With TASK, we obtain for trigonal CdGeIn₂O₅ [P3m1, #156] a mean electron mass of 0.28 m_e.
With PBEsol+D3, we obtain for rhombohedral InGaZnO₄ [R3m, #160] a mean electron mass of 0.19 m_e. As measured, InGaZnO4 (amorphous) has an electron mass of 0.34 m_e.
With SG4, we obtain for rhombohedral AlInSe₃ [R3m, #160] a mean electron mass of 0.12 m_e.
With r2SCAN, we obtain for tetragonal GeSiO₄ [P4̄2₁m, #113] ((001) plane strained biaxially by +1.6%, remaining dimensions unchanged) a mean electron mass of 0.35 m_e.
Calculations on monoclinic PbHfSiO₅ [C2/c, #15] ((100) plane strained biaxially by +1.5%, remaining dimensions unchanged) with HSE06 yield a mean electron mass of 1.35 m_e.
Calculations on trigonal Al₂TeO₆ [P3̄1m, #162] (biaxial ε_∥ = -1.5%, (112̄0) plane) with r2SCAN yield a mean electron mass of 0.37 m_e.
With TASK, we obtain for orthorhombic Cs₂KRbMg₂Cd₂Sb₄ [Fmm2, #42] a mean electron mass of 0.23 m_e.
With PBEsol, we obtain for hexagonal ScBiIn₂O₆ [P6̄m2, #187] a mean electron mass of 0.45 m_e.
Calculations on monoclinic BaSi₄O₉ [C2, #5] with r2SCAN yield a mean electron mass of 0.70 m_e.
With r²SCAN+D3(BJ), we obtain for monoclinic CsScH₂P₂O₈ [P2₁/c, #14] (under uniaxial strain of +4.5% in the [100] direction) a mean electron mass of 4.19 m_e.
Calculations on rhombohedral ScCuO₂ (biaxial ε_∥ = +1.5%, (0001) plane) with r²SCAN-L yield a mean electron mass of 0.75 m_e.
Calculations on tetragonal BeSc₂SiN₄ [I4̄2m, #121] with MS1 yield a mean electron mass of 0.51 m_e.